First-principles data

## monoclinic Al<sub>3</sub>Cd<sub>3</sub>Sb<sub>2</sub>AsSe<sub>3</sub> (#8)
PET-MAD-S 1.6 (machine-learned potential) results
polycrystalline shear wave velocity: 2.207 km s⁻¹
Debye characteristic temperature from elastic data: 242.3 K

## AgAuSn8 (C222), -1% biaxial strain in the (100) plane
PBEsol results
lowest zone-center optical phonon frequency (negative if imaginary): 24.19 cm^-1

## tetragonal Co<sub>5</sub>MoTi<sub>4</sub> (#123)
MS-B86bl results
net magnetic moment μ: 0.5 μ_B/atom

## monoclinic K<sub>2</sub>HSI (#11)
LDA results
V/N: 28 Å³ per atom

## cubic MnCr<sub>2</sub>Ta (#216)
BEEF-vdW results
calculated band-gap energy: 0.0 eV

## hexagonal Bi<sub>2</sub>AgBa<sub>2</sub>Li (#187)
PET-OMAD-S+D3(BJ) (machine-learned potential) results
G<sub>H</sub>: 25.48 GPa
E<sub>VRH</sub>: 62.49 GPa
C<sub>11</sub>: 87.66 GPa
C<sub>12</sub>: 25.74 GPa
C<sub>13</sub>: 25.70 GPa
C<sub>33</sub>: 39.17 GPa

## orthorhombic InS (#58), -3.6% biaxial strain in the (100) plane, other dimensions held
r²SCAN results
average nearest-neighbor distance: 2.490 angstrom
shortest S–X distance (X in the first shell): 2.490 angstrom
maximum distance from S to its first-shell neighbors: 2.532 angstrom

## tetragonal PtRu (#129)
WC results
density of states within about 0.2 eV of the Fermi energy: 0.876 states/eV per atom
Fermi-surface average of v<sub>F</sub>: 5.275 10⁵ m/s

## In2Ga2N3As (Pmm2), +1.2% biaxial strain in the (010) plane
HSE06 results
V/N: 16 Å³ per atom

## Al2BP2As (I-4m2)
vdW-DF results
calculated band-gap energy: 1.0 eV

## tetragonal IrMn<sub>7</sub> (#139)
PBEsol results
remark: doubtful
B<sub>0</sub>: 196 GPa

## orthorhombic MgHgCd<sub>2</sub>Se<sub>4</sub> (#25), on the lattice of Cd2HgMgS4
MACE-MPA-0 (machine-learned potential) results
remark: without LO-TO splitting
highest-frequency Γ mode without LO–TO splitting: 335 cm^-1

## tetragonal Ni<sub>2</sub>CoIrSi<sub>2</sub> (#99), on the lattice of IrPdNi2Si2
LDA results
net magnetic moment μ: 0.1 μ_B/atom

## orthorhombic Mo<sub>3</sub>Nb (#71)
PBEsol results
ρ(300 K): 5 μΩ cm

## Sr2CaO3 (P-3m1)
HSE06 results
cell length a: 3.559 angstrom
lattice parameter c: 8.739 angstrom
mass per unit volume: 4.561 g cm⁻³
average nearest-neighbor distance: 2.505 angstrom
Ca–neighbour distance averaged over the 6 closest atoms: 2.460 angstrom

## Ag2ZnSnS4 (I-42m)
r²SCAN results
cell length a: 5.482 angstrom
lattice parameter c: 12.20 angstrom
mass per unit volume: 4.783 g cm⁻³
average nearest-neighbor distance: 2.411 angstrom
experiment: a = 5.786, c = 10.829 Å (pirquitasite, stannite type); Ag2ZnSnS4 (pirquitasite, I-4): density = 4.822 g/cm³ (X-ray density, natural mineral)

## rhombohedral Zr<sub>3</sub>SeS<sub>5</sub> (#146), -1% biaxial strain in the (0001) plane
rVV10 results
V/N: 23 Å³ per atom

## orthorhombic Zn<sub>4</sub>CdSe<sub>4</sub>Te (#44), at 1 GPa
PBEsol results
remark: without LO-TO splitting
highest-frequency Γ mode without LO–TO splitting: 231 cm^-1

## trigonal Sb<sub>2</sub>AlNAs<sub>2</sub> (#156)
PET-OMAD-S (machine-learned potential) results
C<sub>11</sub>: 92.72 GPa
C<sub>12</sub>: 59.24 GPa
C<sub>13</sub>: 21.96 GPa
C<sub>33</sub>: 38.92 GPa
C<sub>44</sub>: -29.45 GPa

## tetragonal ZnMgBa (#129), on the lattice of BaMgAu
v2-sregTM results
remark: doubtful: the average over energy may be far from the value at the Fermi level itself, and can even change the other way
density of states within about 0.2 eV of the Fermi energy: 0.756 states/eV per atom

## cubic AlTiIrTa (#216)
HSE06 results
remark: not the ground state
ΔH<sub>f</sub>: -0.7 eV atom⁻¹

## tetragonal La<sub>2</sub>AsO<sub>2</sub> (#139), on the lattice of Y2AsO2
HSE06 results
density of states within about 0.2 eV of the Fermi energy: 0.186 states/eV per atom

## AuGeSb (P213)
PBEsol results
V/N: 22 Å³ per atom

## monoclinic ordered Ge<sub>0.875</sub>Si<sub>0.125</sub> (#8), +4.5% shear strain between [100] and [010]
Tersoff (force field) results
E<sub>strain</sub>: 6.936 meV/atom
tangential stress: 2.201 GPa